{"formula": "V_O–F complex near the m-HfO2(001)/a-SiO2 interface", "case": "within monoclinic HfO2, 0.2 Å away from interface no. 1", "xc": "TASK", "remark": "one site in one model; shallow levels aren't counted; the defect moves or rebonds away from this site; includes a wider rearrangement of the stack; its depth differs with its charge", "equilibrium defect charge state for E_F at the monoclinic HfO2 VBM [e]": 1, "stable charge with the Fermi level at the CBM of monoclinic HfO2 [e]": -1}